HfLuBa$_2$HO$_5$ (Pmc2$_1$, orthorhombic); r2SCAN+U ΔSCF, scaled to measurement; estimated E$_{abs}$ (Ce³⁺, lowest 4f→5d) 2.38 eV
hafnium telluride Hf$_4$Te$_9$ (R$\bar{3}$m, rhombohedral); r2SCAN+rVV10; ρ 7.69 g cm⁻³; energy above the lowest-energy combination of other phases 71 meV/atom; cohesive energy E$_c$ 4.63 eV atom⁻¹; DOS at the Fermi level 0.29 per eV per atom
Er-Os-Ir compound Er$_2$Os$_3$Ir (P6$_3$/mmc, hexagonal); RPBE (remark: −1.22 eV on another face); ΔE_O (RPBE) -1.66 eV
(210)-oriented Sr$_2$P$_7$Br surface (P2$_1$3, cubic); DFT-r2SCAN; surface energy γ 0.31 J m-2
MoNb$_{10}$PdSr$_8$Tl$_4$O$_{40}$ (P4/m, tetragonal); r2SCANh; total magnetic moment per atom 0.00 Bohr magnetons per atom
Ca7Ge2S6 (R-3m); r2SCAN+rVV10; ρ 2.98 g cm⁻³; energy above the lowest-energy combination of other phases 2 meV/atom; cohesive energy E$_c$ 4.91 eV atom⁻¹
SnY$_4$Na$_2$Se$_2$S$_6$ (C2/m, monoclinic); DFT-HSE06; theoretical E$_g$ (direct) 2.64 eV; theoretical E$_g$ (with SOC) 2.21 eV
Mg$_4$N$_2$S (Fd$\bar{3}$m, cubic); G₀W₀@r2SCAN; theoretical lowest direct G₀W₀ quasiparticle gap including SOC 3.98 eV; lowest direct bandgap relative to the fundamental bandgap (one-shot GW with spin-orbit interaction) 0.00 eV
CaScHf2N4 (R-3m); DFT-r2SCAN; ρ 8.48 g cm⁻³; energy above the lowest-energy combination of other phases -6 meV/atom; cohesive energy E$_c$ 6.72 eV atom⁻¹; DOS at the Fermi level 0.15 per eV per atom
SmAu4Si2 (Cmmm), (010) surface; DFT-r2SCAN; surface energy γ 0.97 J m-2
La3TaSeS6 (P63), Ca on La's site; r2SCAN, against HSE06's band edges; donor ionization energy 1.84 eV; acceptor ionization energy ΔE$_A$ from the valence band edge 0.54 eV; depth of the deepest CTL from the closest band edge 0.54 eV; acceptor-related emission peak energy 1.49 eV; classical capture barrier 1.17 eV
(001)-oriented Ta$_4$Ir$_4$Sr$_7$NaO$_{24}$ surface (P1, triclinic); DFT-r2SCAN; surface energy γ 1.39 J m-2
lanthanum gallium telluride La$_4$GaTe$_3$ (Pm$\bar{3}$m, cubic); r2SCAN+rVV10; rigidity modulus 31 GPa; tensile modulus 80 GPa
lithium bismuth selenide LiBiSe$_2$ (R$\bar{3}$m, rhombohedral), neutral Bi monovacancy (V$_\text{Bi}$); r2SCAN+rVV10; total magnetic moment change ΔM upon vacancy formation 0.00 Bohr magnetons
Cu2Si2S5 (Cmc21); r2SCAN+rVV10; bulk modulus B$_0$ 63 GPa
(001)-oriented Mo$_3$AlSi$_2$ON$_8$H$_3$ surface (Cm, monoclinic); r2SCAN+D4 (remark: may be polar); surface energy γ 0.33 J m-2
Mg3Be6Ga8Al2N16 (P-3m1); derived from a search for surface states (r2SCAN); surface band gap as a percentage of the bulk gap at the semi-local level 90 %
MgAg$_2$SiSe$_3$S (Cm, monoclinic); DFT-HSE06; theoretical band gap 1.91 eV
Cs2Zr9Ir12Al5Sb2 (P-4m2); DFT-r2SCAN (remark: the magnetic order is undecided); site magnetic moment (max.) 0.38 Bohr magnetons; magnetisation μ$_{0M}$ 0.10 T; absolute DOS spin polarization at E$_F$ 9 %; FM stabilisation energy against the most favourable competing order 0.0 meV per magnetic atom
Al$_2$CdSiAs$_4$ (I$\bar{4}$2m, tetragonal), H in an interstitial position (H$_\text{i}$); r2SCAN+rVV10, against HSE06's band edges; donor ionization energy 0.98 eV; acceptor ionization energy ΔE$_A$ from the valence band edge 1.12 eV; depth of the deepest CTL from the closest band edge 0.98 eV; formation energy of H_i⁺ at the VBM 0.80 eV
cadmium zinc sulfide Cd$_4$Zn$_{12}$S$_{15}$ (I$\bar{4}$3m, cubic), neutral Cd monovacancy (V$_\text{Cd}$), at the Cd-rich extreme; r2SCAN+rVV10; defect formation enthalpy ΔH$_f$ 2.57 eV
Ga$_3$CuNi$_2$Y$_6$Lu$_6$Ge$_6$ (P2$_1$/m, monoclinic); DFT-r2SCAN (remark: the magnetic order is undecided); site magnetic moment (max.) 0.16 Bohr magnetons; magnetisation μ$_{0M}$ 0.00 T; absolute DOS spin polarization at E$_F$ 0.00 %; FM stabilisation energy against the most favourable competing order -3 meV per magnetic atom
TlCaVO4 (Pnma); DFT-r2SCAN; atomic volume 14.8 A^3/atom
Ti6O7 (P3121); DFT-r2SCAN; atomic volume 10.6 A^3/atom
sodium niobium selenide Na$_3$NbSe$_4$ (Fdd2, orthorhombic), (511) surface plane; r2SCAN+rVV10 (remark: perhaps lowered by a distortion); surface energy γ 0.36 J m-2
ZrGa$_{18}$Lu$_{17}$O$_{53}$N (P3m1, trigonal); DFT-r2SCAN; E$_f$ -2.93 eV atom⁻¹
Zn$_8$Be$_8$Ge$_{15}$RuN$_{32}$ (P$\bar{4}$, tetragonal); evGW0; theoretical band gap 2.65 eV
Ta$_2$O$_5$ (tantalum pentoxide) (I$\bar{4}$, tetragonal), Zr at the Ta position (Zr$_\text{Ta}$); derived from HSE06, and from the study of a defect (r2SCAN, against HSE06's band edges); energy separation between the dopant's acceptor level and the closer band edge 1.02 eV
nickel zinc germanide Ni$_2$ZnGe$_3$ (Pn$\bar{3}$m, cubic); DFT-r2SCAN; atomic volume 14.8 A^3/atom
Ce$_6$SiO$_{12}$ (R$\bar{3}$, rhombohedral); DFT-r2SCAN; bulk modulus B$_0$ 159 GPa
Pt-Ga compound PtGa (Pnma, orthorhombic); DFT-r2SCAN; atomic volume 16.7 A^3/atom
V2WRe4Al (I4/mmm), (100) surface; DFT-r2SCAN; workfunction 4.99 eV